Compound; Space group; System; Method; Remark; Vacuum work function [eV]; lab value
PdSbTe(001) slab; No. 198; 13.3 Å thick film; r²SCAN; -; 4.70; -
ordered W0.6Mo0.4(001) slab; No. 12; 10.0 Å thick film; r²SCAN; -; 3.81; -
PdPt5Ge3(010) slab; No. 38; 17.3 Å thick film; PBEsol; -; 5.06; -
MnPd4Zn; P21/m; (010) surface, 6.2 Å film; r²SCAN; not the ground state; 4.61; -
Ni; Fm-3m; (001) surface, 10.4 Å film; PBEsol; -; 5.05; work function 5.22 eV ((001) face)
ZrP2(010) slab; No. 62; 5.2 Å thick film; PBEsol; -; 4.20; -
ordered Hf0.5Zr0.5C(11-20) slab; No. 166; 5.0 Å thick film; PBE; -; 3.58; -
ordered Zr0.5Ti0.5N(11-20) slab; No. 166; 6.2 Å thick film; PBE; -; 2.91; -
Co; -; thin film exposing the (111) face, approx. thickness 8 Å, Pd instead of the outermost Co; RPBE; -; 4.82; -
MnSn2(101) slab; No. 140; 10.3 Å thick film; LDA; -; 4.54; -
ordered TiSi0.5Ge0.5(100) slab; No. 12; 8.7 Å thick film; PBEsol; -; 3.78; -
NbW3C4(100) slab; No. 44; 4.4 Å thick film; PBE; -; 4.33; -
NbBiCl; No. 156; two-dimensional structure, 3 ML; LDA; -; 4.09; -
B2 PdCu(110) slab; No. 221; 12.8 Å thick film; PBE; -; 5.04; -
vulcanite (CuTe); No. 59; two-dimensional structure, 3 ML; r2SCAN+D3(BJ); -; 4.51; -
NbP(110) slab; No. 109; 3.5 Å thick film; PBE; -; 4.26; -